Calculated properties

formula & symmetry & method & mean electron effective mass [electron masses] & measured \\
\hline
Sr2PbSnO6 & Fm-3m, cubic & mBJ & 0.17 & - \\
lonsdaleite (C) & - & RPBE & 0.39 & C (diamond, Fd-3m): electron mass 0.386 m_e (single crystal, conductivity, time-resolved cyclotron resonance) \\